Within HSE, ordered Mg0.5Zn0.5BeTe2 [P21, no. 4] is found to have a complexity factor of the holes in HSE06 of 0.9, a hole mass in HSE06, in the lightest direction of 0.39 mₑ, a hole mass in HSE06, in the heaviest direction of 0.94 mₑ, a least vertical distance from the holes' band to the next, near its edge, in HSE06 of 0.05 eV, an assured complexity factor of the holes in HSE06 of 0.9 and an assured density-of-states mass of the holes in HSE06 of 0.51 mₑ. Sr4Te3Cl2 (0001) [P-3m1, no. 164] was studied in HSE06, as a correction to r²SCAN+rVV10, where its ionisation energy by HSE06 at the most stable face equals 5.58 eV and its electron affinity by HSE06 equals 2.77 eV.